Calculated properties

amorphous Ga-Zn-O with Ga:Zn = 1:1, O atom (neighbours Ga at 1.87 Å (which has 4 O), Ga at 1.88 Å (4 O), Zn at 2.00 Å (3 O); 3.35 Å from the defect) at an O vacancy holding one H (charge 0; as H on metal; the missing O was bonded to 2 Ga and 1 Zn; nearest metals Ga at 1.8 Å, Zn at 2.0 Å, Ga at 2.9 Å, Zn at 3.0 Å and Zn at 3.1 Å) by LAK on r²SCAN geometries (remark: a learned potential made the glass; this form is never the stable one in HSE06) => net s spin on the atom (in its PAW sphere) 0.007 electrons, net p spin on the atom (in its PAW sphere) 0.052 electrons
am-InGaZnO₄, O atom (neighbours Zn at 1.93 Å (which has 4 O), Zn at 1.99 Å (4 O), Zn at 2.17 Å (4 O), In at 2.21 Å (4 O); 2.41 Å from the defect) at an O vacancy holding two H (charge +1; as two H on metals; the missing O was bonded to 2 In, 1 Ga and 1 Zn; nearest metals In at 2.1 Å, Zn at 2.2 Å, Ga at 2.3 Å, In at 2.7 Å and Zn at 3.1 Å) by r2SCAN (remark: a learned potential made the glass; the structure isn't a minimum in HSE06; this form is never the stable one in HSE06) => net s spin on the atom (in its PAW sphere) 0.006 electrons, net p spin on the atom (in its PAW sphere) 0.126 electrons
amorphous In-Zn oxide (In:Zn = 1:2), O atom (neighbours Zn at 1.92 Å (which has 4 O), In at 2.06 Å (4 O), In at 2.16 Å (6 O), Zn at 2.22 Å (5 O); 2.39 Å from the defect) at interstitial H (charge 0; as H on metal; nearest metals Zn at 1.7 Å, In at 2.0 Å, Zn at 2.3 Å, In at 2.8 Å and In at 2.9 Å) by r2SCAN (remark: a learned potential made the glass; the structure isn't a minimum in HSE06; this form is never the stable one in HSE06) => net s spin on the atom (in its PAW sphere) 0.003 electrons, net p spin on the atom (in its PAW sphere) 0.101 electrons
amorphous 1:3:6 indium-gallium-zinc oxide, Zn atom (neighbours O at 1.95, 1.97, 1.98, 2.16 and 2.34 Å; nearest metal Ga at 2.88 Å; 4.8 Å from the defect) at an O vacancy (charge +1; the missing O was bonded to 1 In, 1 Ga and 1 Zn; nearest metals Ga at 2.1 Å, In at 2.1 Å, Zn at 2.5 Å, Zn at 3.2 Å and Ga at 3.4 Å) by HSE06 on r²SCAN geometries (remark: a learned potential made the glass; this form is never the stable one in HSE06) => net s spin on the atom (in its PAW sphere) 0.004 electrons, net p spin on the atom (in its PAW sphere) 0.002 electrons, net d spin on the atom (in its PAW sphere) 0.000 electrons
amorphous In-Ga-Zn oxide (In:Ga:Zn = 10:1:1), In atom (neighbours O at 2.00, 2.10, 2.20, 2.22 and 2.30 Å; nearest metal In at 3.18 Å; 2.34 Å from the defect) at an O vacancy (charge +1; the missing O was bonded to 3 In and 1 Ga; nearest metals Ga at 1.9 Å, In at 2.3 Å, In at 2.5 Å, In at 2.8 Å and In at 3.5 Å) by r2SCAN (remark: a learned potential made the glass; this form is never the stable one in HSE06) => net s spin on the atom (in its PAW sphere) 0.006 electrons, net p spin on the atom (in its PAW sphere) 0.014 electrons, net d spin on the atom (in its PAW sphere) 0.008 electrons
amorphous 2:1:1 indium-gallium-zinc oxide, In atom (neighbours O at 2.13, 2.13, 2.17, 2.17 and 2.21 Å; nearest metal Ga at 3.00 Å; 2.38 Å from the defect) at an O vacancy (charge +1; the missing O was bonded to 2 In and 2 Zn; nearest metals Zn at 1.9 Å, Zn at 2.0 Å, In at 2.4 Å, In at 2.5 Å and Ga at 3.3 Å) by HSE06 on r²SCAN geometries (remark: a learned potential made the glass; it may ionize in a larger cell; this form is never the stable one in HSE06) => net s spin on the atom (in its PAW sphere) 0.019 electrons, net p spin on the atom (in its PAW sphere) 0.012 electrons, net d spin on the atom (in its PAW sphere) 0.004 electrons
amorphous Ga-Zn-O with Ga:Zn = 5:1, Zn atom (neighbours O at 1.93, 1.96, 2.02 and 2.24 Å; nearest metal Ga at 2.89 Å; 4.42 Å from the defect) at an O vacancy holding one H (charge 0; as H on metal; the missing O was bonded to 3 Ga; nearest metals Ga at 1.9 Å, Ga at 1.9 Å, Ga at 2.0 Å, Ga at 3.6 Å and Zn at 3.7 Å) by LAK on r²SCAN geometries (remark: a learned potential made the glass; this form is never the stable one in HSE06) => net s spin on the atom (in its PAW sphere) 0.003 electrons, net p spin on the atom (in its PAW sphere) 0.002 electrons, net d spin on the atom (in its PAW sphere) 0.002 electrons
amorphous Ga-Zn-O with Ga:Zn = 1:5, Ga atom (neighbours O at 1.81, 1.84, 1.86 and 1.89 Å; nearest metal Zn at 2.83 Å; 3.3 Å from the defect) at interstitial H (charge 0; as H on metal; nearest metals Zn at 1.6 Å, Zn at 1.7 Å, Zn at 2.6 Å, Zn at 2.7 Å and Ga at 3.3 Å) by LAK on r²SCAN geometries (remark: a learned potential made the glass; the structure isn't a minimum in HSE06; this form is never the stable one in HSE06) => net s spin on the atom (in its PAW sphere) -0.001 electrons, net p spin on the atom (in its PAW sphere) -0.001 electrons, net d spin on the atom (in its PAW sphere) 0.001 electrons
amorphous In-Ga-O with In:Ga = 1:2, O atom (neighbours Ga at 1.85 Å (which has 3 O), In at 2.11 Å (6 O), Ga at 2.14 Å (6 O), In at 2.27 Å (6 O); 3.99 Å from the defect) at an O vacancy holding one H (charge 0; as H on metal; the missing O was bonded to 1 In and 2 Ga; nearest metals Ga at 1.6 Å, Ga at 1.7 Å, In at 2.9 Å, Ga at 3.1 Å and Ga at 3.2 Å) by r2SCAN (remark: a learned potential made the glass; this form is never the stable one in HSE06) => net s spin on the atom (in its PAW sphere) 0.004 electrons, net p spin on the atom (in its PAW sphere) 0.055 electrons
amorphous In-Ga-Zn oxide (In:Ga:Zn = 1:1:2), Zn atom (neighbours O at 2.00, 2.06, 2.06, 2.12, 2.17 and 2.32 Å; nearest metal Zn at 2.95 Å; 3.95 Å from the defect) at interstitial H (charge 0; as H on metal; nearest metals Zn at 1.7 Å, In at 2.2 Å, Zn at 2.4 Å, Zn at 2.6 Å and Zn at 3.2 Å) by HSE06 on r²SCAN geometries (remark: a learned potential made the glass; the structure isn't a minimum in HSE06; this form is never the stable one in HSE06) => net s spin on the atom (in its PAW sphere) 0.000 electrons, net p spin on the atom (in its PAW sphere) 0.001 electrons, net d spin on the atom (in its PAW sphere) 0.005 electrons
amorphous Ga-Zn-O with Ga:Zn = 2:1, Zn atom (neighbours O at 1.91, 1.93, 2.02 and 2.04 Å; nearest metal Ga at 3.05 Å; 4.2 Å from the defect) at an O vacancy holding one H (charge 0; as H on metal; the missing O was bonded to 3 Ga; nearest metals Ga at 1.5 Å, Ga at 2.0 Å, Ga at 2.7 Å, Zn at 2.8 Å and Zn at 3.4 Å) by HSE06 on r²SCAN geometries (remark: a learned potential made the glass; this form is never the stable one in HSE06) => net s spin on the atom (in its PAW sphere) 0.004 electrons, net p spin on the atom (in its PAW sphere) 0.002 electrons, net d spin on the atom (in its PAW sphere) 0.001 electrons
amorphous In-Zn-O with In:Zn = 2:1, In atom (neighbours O at 2.08, 2.09, 2.14, 2.18 and 2.19 Å; nearest metal Zn at 3.07 Å; 4.25 Å from the defect) at interstitial H (charge 0; as H on metal; nearest metals Zn at 1.7 Å, In at 2.3 Å, Zn at 2.4 Å, Zn at 2.6 Å and In at 3.2 Å) by r2SCAN (remark: a learned potential made the glass; the structure isn't a minimum in HSE06; this form is never the stable one in HSE06) => net s spin on the atom (in its PAW sphere) -0.002 electrons, net p spin on the atom (in its PAW sphere) -0.001 electrons, net d spin on the atom (in its PAW sphere) 0.001 electrons
amorphous In2O3, In atom (neighbours O at 2.05, 2.08, 2.12 and 2.33 Å; nearest metal In at 3.26 Å; 2.1 Å from the defect) with the most spin in its sphere at an O vacancy holding one H (charge 0; as H on metal; the missing O was bonded to 3 In; nearest metals In at 1.6 Å, In at 2.1 Å, In at 2.4 Å, In at 3.1 Å and In at 3.8 Å) by r2SCAN (remark: a learned potential made the glass; this form is never the stable one in HSE06) => net s spin on the atom (in its PAW sphere) 0.054 electrons, net p spin on the atom (in its PAW sphere) 0.057 electrons, net d spin on the atom (in its PAW sphere) 0.008 electrons
amorphous Ga2O3, O atom (neighbours Ga at 1.87 Å (which has 4 O), Ga at 1.92 Å (5 O), Ga at 2.00 Å (6 O); 2.67 Å from the defect) at an O vacancy (charge +1; the missing O was bonded to 3 Ga; nearest metals Ga at 1.7 Å, Ga at 1.8 Å, Ga at 2.1 Å, Ga at 3.1 Å and Ga at 3.1 Å) by LAK on r²SCAN geometries (remark: a learned potential made the glass; this form is never the stable one in HSE06) => net s spin on the atom (in its PAW sphere) 0.007 electrons, net p spin on the atom (in its PAW sphere) 0.049 electrons
amorphous 1:1:4 indium-gallium-zinc oxide, In atom (neighbours O at 2.11, 2.18, 2.18, 2.23, 2.25 and 2.35 Å; nearest metal Zn at 3.03 Å; 4.49 Å from the defect) at an O vacancy (charge +1; the missing O was bonded to 4 Zn; nearest metals Zn at 1.8 Å, Zn at 1.9 Å, Zn at 2.0 Å, Zn at 2.3 Å and Ga at 3.5 Å) by r2SCAN (remark: a learned potential made the glass; this form is never the stable one in HSE06) => net s spin on the atom (in its PAW sphere) 0.001 electrons, net p spin on the atom (in its PAW sphere) 0.000 electrons, net d spin on the atom (in its PAW sphere) 0.000 electrons
amorphous In-Ga oxide (In:Ga = 1:1), O atom (neighbours Ga at 1.87 Å (which has 3 O), Ga at 1.94 Å (5 O), In at 2.27 Å (5 O); 3.38 Å from the defect) at an O vacancy (charge +1; the missing O was bonded to 1 In and 2 Ga; nearest metals Ga at 1.9 Å, Ga at 2.0 Å, In at 2.5 Å, In at 2.9 Å and Ga at 3.2 Å) by r2SCAN (remark: a learned potential made the glass; it may ionize in a larger cell; this form is never the stable one in HSE06) => net s spin on the atom (in its PAW sphere) 0.004 electrons, net p spin on the atom (in its PAW sphere) 0.059 electrons
amorphous 1:2:1 indium-gallium-zinc oxide, In atom (neighbours O at 2.07, 2.08, 2.12, 2.14 and 2.18 Å; nearest metal Zn at 2.87 Å; 5.19 Å from the defect) at an O vacancy holding one H (charge 0; as H on metal; the missing O was bonded to 1 In and 2 Ga; nearest metals Ga at 1.9 Å, In at 2.6 Å, Ga at 2.7 Å, In at 3.0 Å and In at 3.6 Å) by LAK on r²SCAN geometries (remark: a learned potential made the glass; this form is never the stable one in HSE06) => net s spin on the atom (in its PAW sphere) 0.000 electrons, net p spin on the atom (in its PAW sphere) 0.001 electrons, net d spin on the atom (in its PAW sphere) 0.003 electrons
amorphous 1:3:2 indium-gallium-zinc oxide, Ga atom (neighbours O at 1.88, 1.92, 1.93 and 1.96 Å; nearest metal Ga at 2.87 Å; 1.7 Å from the defect) at an O vacancy (charge +1; the missing O was bonded to 2 Ga and 1 Zn; nearest metals Ga at 1.7 Å, Ga at 1.7 Å, Zn at 2.6 Å, Ga at 3.3 Å and Zn at 3.5 Å) by LAK on r²SCAN geometries (remark: a learned potential made the glass; this form is never the stable one in HSE06) => net s spin on the atom (in its PAW sphere) 0.015 electrons, net p spin on the atom (in its PAW sphere) 0.017 electrons, net d spin on the atom (in its PAW sphere) 0.011 electrons
amorphous Ga-Zn-O with Ga:Zn = 1:2, Zn atom (neighbours O at 1.90, 1.90, 1.98 and 2.22 Å; nearest metal Ga at 2.84 Å; 4.76 Å from the defect) at an O vacancy (charge +1; the missing O was bonded to 1 Ga and 2 Zn; nearest metals Ga at 1.7 Å, Zn at 2.0 Å, Zn at 2.3 Å, Ga at 3.2 Å and Ga at 3.5 Å) by LAK on r²SCAN geometries (remark: a learned potential made the glass; this form is never the stable one in HSE06) => net s spin on the atom (in its PAW sphere) 0.004 electrons, net p spin on the atom (in its PAW sphere) 0.004 electrons, net d spin on the atom (in its PAW sphere) 0.004 electrons
amorphous 5:1:6 indium-gallium-zinc oxide, H atom (neighbours Zn at 1.78 Å (which has 4 O), Zn at 1.80 Å (4 O), In at 2.09 Å (4 O); nearest O at 2.27 and 2.37 Å) with the most spin in its sphere at interstitial H (charge 0; as H on metal; nearest metals Zn at 1.8 Å, Zn at 1.8 Å, In at 2.1 Å, Zn at 2.9 Å and In at 3.5 Å) by r2SCAN (remark: a learned potential made the glass; the structure isn't a minimum in HSE06; this form is never the stable one in HSE06) => net s spin on the atom (in its PAW sphere) 0.135 electrons
amorphous In-Zn-O with In:Zn = 1:5, In atom (neighbours O at 2.10, 2.13, 2.18, 2.25 and 2.30 Å; H at 2.05 Å; nearest metal Zn at 2.72 Å; 2.05 Å from the defect) at interstitial H (charge 0; as H on metal; nearest metals Zn at 1.8 Å, In at 2.0 Å, Zn at 2.8 Å, Zn at 2.9 Å and Zn at 3.0 Å) by HSE06 on r²SCAN geometries (remark: a learned potential made the glass; the structure isn't a minimum in HSE06; this form is never the stable one in HSE06) => net s spin on the atom (in its PAW sphere) -0.007 electrons, net p spin on the atom (in its PAW sphere) 0.013 electrons, net d spin on the atom (in its PAW sphere) 0.017 electrons
amorphous 3:2:1 indium-gallium-zinc oxide, O atom (neighbours Ga at 1.83 Å (which has 2 O), Ga at 1.90 Å (4 O), In at 2.12 Å (5 O); 2.72 Å from the defect) at an O vacancy holding one H (charge 0; as H on metal; the missing O was bonded to 2 In and 1 Ga; nearest metals Ga at 1.9 Å, In at 2.0 Å, In at 2.3 Å, Ga at 3.3 Å and Zn at 3.4 Å) by HSE06 on r²SCAN geometries (remark: a learned potential made the glass; it may ionize in a larger cell; this form is never the stable one in HSE06) => net s spin on the atom (in its PAW sphere) 0.005 electrons, net p spin on the atom (in its PAW sphere) 0.037 electrons
amorphous 1:4:1 indium-gallium-zinc oxide, O atom (neighbours Ga at 1.82 Å (which has 3 O), Zn at 1.94 Å (4 O), In at 2.14 Å (6 O); 2.84 Å from the defect) at an O vacancy (charge +1; the missing O was bonded to 3 Ga; nearest metals Ga at 1.7 Å, Ga at 2.0 Å, Ga at 2.1 Å, Ga at 2.8 Å and Ga at 3.4 Å) by LAK on r²SCAN geometries (remark: a learned potential made the glass; this form is never the stable one in HSE06) => net s spin on the atom (in its PAW sphere) 0.006 electrons, net p spin on the atom (in its PAW sphere) 0.054 electrons
amorphous 2:3:1 indium-gallium-zinc oxide, In atom (neighbours O at 2.16, 2.18, 2.20, 2.24, 2.30 and 2.32 Å; nearest metal Ga at 3.12 Å; 2.5 Å from the defect) at an O vacancy (charge +1; the missing O was bonded to 3 In; nearest metals In at 2.0 Å, In at 2.1 Å, In at 2.5 Å, Zn at 3.4 Å and Ga at 3.5 Å) by LAK on r²SCAN geometries (remark: a learned potential made the glass; this form is never the stable one in HSE06) => net s spin on the atom (in its PAW sphere) 0.002 electrons, net p spin on the atom (in its PAW sphere) 0.001 electrons, net d spin on the atom (in its PAW sphere) 0.001 electrons